Simulation summary

HSE06-D3(BJ)//r²SCAN+rVV10 predicts that the reaction Al(HCOO)2* + F* + HCOOH(g) → Al(HCOO)3* + HF(g) at a top Al atom (originally bonded to 5 F) on α-AlF<sub>3</sub>(01-12) at the pentacoordinated surface site (1.92 nm² cell) (remark: not checked against measurements; a state may be metastable) has a reaction energy ΔE for taking up the ligand of 1.21 eV.